Calculated properties

Within HSE, a silicon substitutional on aluminum (Si<sub>Al</sub>) in zinc-blende AlSb (charge +1) is found to have a Si-Sb bond length (4 nearest Sb atoms) of 2.61 Å and a stretching force constant between silicon and each of its 4 nearest antimony atoms of 5.6 eV/Å².